When ZnHgCd3S5 (Cm) is calculated with DFT (PBEsol), the CBM effective mass is 0.09 m0.

When Cr2FeKO8 (C2/m) (biaxially strained by +2% in the (001) plane) is calculated with DFT (PBE) (remark: doubtful: the differences between the cells may be largely numerical noise or rounding), the CBM effective mass is 1.18 m0.

When GeSi2O6 (C222) (+1.5% uniaxial strain along [010]) is calculated with DFT (PBE), the CBM effective mass is 0.54 m0.

When PbFCl-type lanthanum oxychloride (biaxially strained by +4.5% in the (100) plane) is calculated with LAK, the CBM effective mass is 0.92 m0.

When CuAgBr2 (P3m1) ((0001)-plane biaxial strain: +1.5%, cell clamped out of plane) is calculated with GFN1-xTB (tight binding), the CBM effective mass is 0.54 m0.

We ran DFT (PBEsol) on Sr2MnO4 (I4/mmm) (-2% uniaxial strain along [110]) and found that its CBM effective mass is 0.38 m0.

When YScSi2O7 (C2) (-0.75% biaxial strain in the (001) plane) is calculated with DFT-LDA, the CBM effective mass is 1.90 m0.

When AlScY2O6 (P-6m2) (under an applied pressure of 9 GPa) is calculated with MS2, the CBM effective mass is 0.86 m0.

When TiZr2GeO8 (Cm) is calculated with DFT-LDA, the CBM effective mass is 1.96 m0.

When InSc3N4 (R-3m) (biaxially strained by +1.6% in the (0001) plane) is calculated with DFT (PBE), the CBM effective mass is 0.45 m0.

We ran WC on a freestanding sheet of SnI2 (tin(II) iodide) and found that its CBM effective mass is 0.27 m0.

When Mo4SSe5Te2 (P3m1) (biaxially strained by +1.6% in the (0001) plane) is calculated with PBE+D3(BJ) (remark: doubtful: the gap is so narrow that the bands may be inverted), the CBM effective mass is 0.76 m0.

We ran DFT (PBEsol) on BiSbO3 (R-3) and found that its CBM effective mass is 0.75 m0.

We ran mBJ on YSc2Ga2N5 (R-3m) and found that its CBM effective mass is 0.52 m0.

We ran r2SCAN meta-GGA on cubic perovskite BiAlO3 (Pm-3m) (under an applied pressure of 2.5 GPa) and found that its CBM effective mass is 0.21 m0.

When Mo4SSe7 (P3m1) (biaxially strained by -2% in the (0001) plane) is calculated with GFN1-xTB (tight binding), the CBM effective mass is 0.87 m0.